Calculated properties

1. stepped Si(001)-(2×1) with nonrebonded SB steps, H-terminated except at the reaction site, reaction SiH2Cl2(g) → SiHCl2* + H* (dissociative adsorption) at two neighbouring atoms of a step's edge (bare Si and bare Si), 4.73 nm² cell: r2SCAN+rVV10 (remark: not checked against measurements) adsorption energy before reaction (negative if bound) -0.35 eV, reaction energy from separated reactants to product -2.39 eV